PBEsol gives the (100) face of Pt₂NiCu₃ (C2/m, No. 12) (7.8-Å-thick slab) a surface energy of 2.26 J m⁻². HSE06 predicts that the (010) face of ScSbTe (Pnma, No. 62) (8.1-Å-thick slab) (remark: doubtful: it includes the strain energy of another functional's geometry) has a surface energy of 0.72 J m⁻². LDA gives the (101) surface of Y2NiAl4Si2 (I4/mmm) (8.0 Å film) (remark: doubtful: it includes the strain energy of another functional's geometry) a surface energy of 1.64 J m⁻². rev-vdW-DF2 gives the (11-20) face of Hf₄C₂AsSe (P-6m2, No. 187) (5.1-Å-thick slab) (remark: doubtful: it includes the strain energy of another functional's geometry) a surface energy of 2.44 J m⁻².